Calculated properties

Ba3MgTaNbO9 (P3m1)
functional: r²SCAN
adhesion work on the Ag(111) surface (r2SCAN meta-GGA): 0.28 J/m^2
adhesion-to-cohesion ratio for contact with silver (111) at the r²SCAN level: 0.15

rock-salt strontium oxide
functional: r²SCAN
adhesion work on the Ag(111) surface (r2SCAN meta-GGA): 0.40 J/m^2
interface energy γ_int with the (111) face of silver from r²SCAN: 1.13 J/m^2
adhesion-to-cohesion ratio for contact with silver (111) at the r²SCAN level: 0.22

trigonal Ba1 Ca2 O3 (P-3m1)
functional: r²SCAN
adhesion work on the Ag(111) surface (r2SCAN meta-GGA): 0.38 J/m^2
interface energy γ_int with the (111) face of silver from r²SCAN: 1.02 J/m^2
adhesion-to-cohesion ratio for contact with silver (111) at the r²SCAN level: 0.21

rhombohedral Li4 Nb1 O12 Ta3 (R3)
functional: r²SCAN
adhesion work on the Ag(111) surface (r2SCAN meta-GGA): 0.25 J/m^2
adhesion-to-cohesion ratio for contact with silver (111) at the r²SCAN level: 0.14